We ran r²SCAN+rVV10 on cation-deficient wurtzite Al0.75Sc0.25N with 2.08% of cation sites vacant to compensate O on 6.25% of anion sites ((0001) film, εxx = εyy = +2%, single SQS cell (Al35Sc12N45O3)) and found that its average Bader charge of N is -2.35 e.